DFT results

Within r2SCAN+rVV10, GaEt3 adsorbed on chlorinated monoclinic HfO2(-111), with 2.3 terminal Cl and 6.9 bridging Cl per nm² (coverage 0.76 per nm², intact) is found to have a shortest bond from adsorbate Ga to surface Cl of 2.84 angstrom and a largest Ga-C bond length change, adsorbed minus free molecule of 0.013 angstrom. Within r2SCAN+rVV10, GaEt3 adsorbed on Si0.5Ge0.5(100)-(2×1), with one Cl on each dimer atom (molecular adsorption, coverage 0.82 nm⁻²) (remark: one random arrangement of the alloy; at best metastable, as a reacted form is lower in r2SCAN+rVV10) is found to have a shortest bond from adsorbate Ga to surface Cl of 2.90 angstrom and a largest Ga-C bond length change, adsorbed minus free molecule of 0.011 angstrom.